First-principles data

compound	space group	method	result
Na3AmCl6	R3	r2SCAN+rVV10	mean Bader charge (Na) 0.88 e; mean Bader charge (Am) 2.02 e; mean Bader charge (Cl) -0.78 e
LaF$_{3}$	P6$_{3}$cm	r2SCAN	mean Bader charge (La) 2.41 e; mean Bader charge (F) -0.80 e
TaCoGa	P-6m2	r2SCAN	mean Bader charge (Ta) 1.03 e; mean Bader charge (Co) -0.67 e; mean Bader charge (Ga) -0.36 e
V$_{5}$MoMn$_{4}$	P4/mmm	r2SCAN	mean Bader charge (V) 0.60 e; mean Bader charge (Mo) -0.73 e; mean Bader charge (Mn) -0.57 e
CuHf$_{4}$N$_{3}$	R-3m	r2SCAN	mean Bader charge (Cu) -1.27 e; mean Bader charge (Hf) 1.82 e; mean Bader charge (N) -2.00 e
LuCrO$_{2}$	P2/c	r2SCAN+U	mean Bader charge (Lu) 2.18 e; mean Bader charge (Cr) 0.71 e; mean Bader charge (O) -1.45 e
Ca$_{3}$Mg$_{4}$Zn$_{4}$	Immm	r2SCAN	mean Bader charge (Ca) 1.33 e; mean Bader charge (Mg) 1.20 e; mean Bader charge (Zn) -2.20 e
Ca$_{4}$Ir$_{6}$O$_{19}$	I23	r2SCAN	mean Bader charge (Ca) 1.65 e; mean Bader charge (Ir) 2.06 e; mean Bader charge (O) -1.00 e
KNbO$_{3}$	Amm2	r2SCAN	mean Bader charge (K) 0.84 e; mean Bader charge (Nb) 2.85 e; mean Bader charge (O) -1.23 e
La$_{5}$Co	C2/m	r2SCAN	mean Bader charge (La) 0.32 e; mean Bader charge (Co) -1.62 e
Ca$_{5}$Ag$_{4}$Al	P4/mmm	r2SCAN	mean Bader charge (Ca) 1.32 e; mean Bader charge (Ag) -1.32 e; mean Bader charge (Al) -1.36 e
double perovskite La$_{2}$MgGeO$_{6}$	-	r2SCAN	mean Bader charge (La) 2.15 e; mean Bader charge (Mg) 1.76 e; mean Bader charge (Ge) 2.53 e; mean Bader charge (O) -1.43 e
Au$_{6}$ZnAl	P-6m2	r2SCAN	mean Bader charge (Au) -0.41 e; mean Bader charge (Zn) 0.72 e; mean Bader charge (Al) 1.73 e
SrPtP	P-6m2	r2SCAN	mean Bader charge (Sr) 1.45 e; mean Bader charge (Pt) -0.88 e; mean Bader charge (P) -0.57 e
BiRhTiO$_{6}$	P312	r2SCAN	mean Bader charge (Bi) 2.40 e; mean Bader charge (Rh) 1.60 e; mean Bader charge (Ti) 2.34 e; mean Bader charge (O) -1.06 e
Ag$_{3}$OF$_{2}$	Pnma	r2SCAN	mean Bader charge (Ag) 0.81 e; mean Bader charge (O) -0.96 e; mean Bader charge (F) -0.74 e
Eu$_{2}$RuH$_{6}$	Fm-3m	r2SCAN	mean Bader charge (Eu) 1.46 e; mean Bader charge (Ru) 0.05 e; mean Bader charge (H) -0.49 e
C$_{39}$H$_{32}$CuIOP$_{2}$	P1	r2SCAN+rVV10	mean Bader charge (Cu) 0.32 e; mean Bader charge (H) 0.05 e; mean Bader charge (C) -0.10 e; mean Bader charge (P) 1.81 e; mean Bader charge (O) -1.20 e; mean Bader charge (I) -0.57 e
Cs$_{2}$KTlCl$_{6}$	Fm-3m	r2SCAN+rVV10	mean Bader charge (Cs) 0.90 e; mean Bader charge (K) 0.84 e; mean Bader charge (Tl) 1.43 e; mean Bader charge (Cl) -0.68 e
Cu3O3F	P-1	r2SCAN	mean Bader charge (Cu) 1.21 e; mean Bader charge (O) -0.97 e; mean Bader charge (F) -0.71 e
Gd$_{2}$TeI$_{2}$	R-3m	r2SCAN+rVV10	mean Bader charge (Gd) 1.53 e; mean Bader charge (Te) -1.61 e; mean Bader charge (I) -0.72 e
Ni(O2)Cl	P-1	r2SCAN+U+rVV10	mean Bader charge (Ni) 1.26 e; mean Bader charge (Cl) -0.56 e; mean Bader charge (O) -0.35 e
BaCr$_{10}$S$_{16}$	P-1	r2SCAN	mean Bader charge (Ba) 1.62 e; mean Bader charge (Cr) 1.40 e; mean Bader charge (S) -0.97 e
K$_{2}$Ba$_{2}$O$_{3}$	C2/m	r2SCAN+rVV10	mean Bader charge (K) 0.77 e; mean Bader charge (Ba) 1.43 e; mean Bader charge (O) -1.47 e
Pt5TlSi	P4/mmm	r2SCAN	mean Bader charge (Pt) -0.48 e; mean Bader charge (Tl) 0.71 e; mean Bader charge (Si) 1.70 e
Ga(NO$_{2}$)(NO$_{3}$)$_{4}$	I-4	r2SCAN+rVV10	mean Bader charge (Ga) 1.99 e; mean Bader charge (N) 0.93 e; mean Bader charge (O) -0.48 e
Ag$_{7}$In$_{2}$Ga$_{2}$	C2/m	r2SCAN	mean Bader charge (Ag) -0.17 e; mean Bader charge (In) 0.40 e; mean Bader charge (Ga) 0.20 e
Ni$_{2}$Pd$_{8}$Cu	C2/m	r2SCAN	mean Bader charge (Ni) 0.39 e; mean Bader charge (Pd) -0.13 e; mean Bader charge (Cu) 0.28 e
Ti2ZnB2	Cmmm	r2SCAN	mean Bader charge (Ti) 1.41 e; mean Bader charge (Zn) -0.68 e; mean Bader charge (B) -1.07 e
Tl$_{4}$AtBr$_{3}$	Cmmm	r2SCAN+rVV10	mean Bader charge (Tl) 0.63 e; mean Bader charge (At) -0.50 e; mean Bader charge (Br) -0.68 e
CrS$_{2}$	Fd-3m	r2SCAN	mean Bader charge (Cr) 1.39 e; mean Bader charge (S) -0.69 e
Mg3Pd2Cu	Cmmm	r2SCAN	mean Bader charge (Mg) 1.57 e; mean Bader charge (Pd) -1.75 e; mean Bader charge (Cu) -1.23 e